harmonic transition-state theory on r2SCAN+rVV10//rev-vdW-DF2 run on CF₂C(O)O* → CFC(O)O* + F* on Rh(211) (remark: the same calculation in rev-vdW-DF2 missed its lab check on barriers; the slab's lower magnetic state isn't used) finished: log10(kf/s⁻¹) at 200 °C = 5.3, log10(kf/s⁻¹) at 300 °C = 6.7, log10(kf/s⁻¹) at 400 °C = 7.6, log10 of the reverse rate coefficient in s⁻¹ per surface site at 300 °C, for unit coverages of the reacting species = -0.6
harmonic transition-state theory on r2SCAN+rVV10//rev-vdW-DF2 run on reaction AlCpCl2* → AlCpCl* + Cl* on Al-terminated γ-TiAl(110) (remark: the same calculation in rev-vdW-DF2 missed its lab check on barriers; the slab's lower magnetic state isn't used) finished: log10(kf/s⁻¹) at 200 °C = 11.0, log10(kf/s⁻¹) at 300 °C = 11.3, log10(kf/s⁻¹) at 400 °C = 11.6, log10 of the reverse rate coefficient in s⁻¹ per surface site at 300 °C, for unit coverages of the reacting species = 12.4, common logarithm of the reaction probability per molecule striking the surface from the gas at 300 °C = 0.0
B2GP-PLYP-D3(BJ)//ωB97X-D3(BJ) run on gas-phase dissociative electron attachment e⁻ + iBu → C3H6 + CH3⁻, parent molecule: isobutyl radical (remark: not checked against measurements) finished: thermodynamic threshold energy at 0 K = 0.92 eV
r2SCAN-D4//ωB97X-D3(BJ) run on gas-phase dissociation ZnMe(GeH3) → ZnMe + GeH3 (remark: not checked against measurements) finished: bond dissociation energy at 0 K = 2.80 eV